{"compound": "monolayer MoSe2 on a polar monolayer of α-In2Se3-type In2S3", "system": "2×2 on √3×√3 cells, rotated by 30°, the polar layer strained to fit, as the polar layer's dipole switches from away from MoSe2 to toward it", "method": "rev-vdW-DF2 with spin-orbit coupling", "remark": "not checked against measurements; rough, as the gap is nearly or fully closed", "CBO change (MoSe₂ minus polar layer) [eV]": -1.126, "change in the mean on-site electrostatic potential of MoSe₂ referenced to that of the polar layer [V]": 1.145}
{"compound": "otherwise bare Si(001)-2×1 surface with a full top layer of As atoms", "system": "reaction P (adatom) + As (top layer) → P (top layer) + As (adatom) (an adatom's exchange into the top layer), 2.36 nm² cell", "method": "HSE06-D3(BJ)//r2SCAN+rVV10", "remark": "not checked against measurements", "activation energy barrier (E_a) [eV]": 0.87, "activation energy of the reverse reaction [eV]": 0.05}
{"compound": "bare m-HfO₂(001) surface", "system": "etch step *OH + *OH → *O + H2O(g) (H2O forming from OH and a neighbouring OH; once the site has reacted with 2 HBr), 1.06 nm² cell", "method": "transition-state theory on HSE06-D3(BJ)//r2SCAN+rVV10", "remark": "not checked against measurements; the initial surface may have a lower form; the products lie above the transition state; the surface is metastable, as it has a lower form", "log10 of the rate constant for crossing the barrier (in s⁻¹) at 25 °C": -9.7, "log10 of the rate constant for crossing the barrier (in s⁻¹) at 250 °C": 0.0, "log10 of the rate constant for crossing the barrier (in s⁻¹) at 600 °C": 5.2}
{"compound": "GaAl₇N₈", "space_group": "Cm", "system": "W(Al), an ordered alloy, on the 4b site with 4 N neighbours at a mean 1.89 Å", "method": "DFT-HSE06", "remark": "spin-orbit coupling matters here, and is left out; less sure for a partly filled d or f shell; a charge may not be stable; the host's gap may be too narrow", "(0/-1) acceptor level above the valence band [eV]": 4.85, "(0/-1) acceptor level below the conduction band [eV]": 0.38, "(-1/-2) double acceptor level above the valence band [eV]": 4.94, "(-1/-2) double acceptor level below the conduction band [eV]": 0.29}